DFT results

Crystal & Space group & Theory & Result \\
\hline
monoclinic Rb4SSe4Te & Cm, monoclinic & r2SCAN & mean Te–neighbor distance (2 nearest neighbors) 2.563 Å; mean S–neighbor distance (2 nearest neighbors) 2.254 Å \\
Sn4TeS7 & Fmm2 & r2SCAN+D3(BJ) & mean Te–neighbor distance (2 nearest neighbors) 2.729 Å \\
monoclinic AlAsGa2Te3 & Cm, monoclinic & r2SCAN & mean Te–neighbor distance (2 nearest neighbors) 2.624 Å \\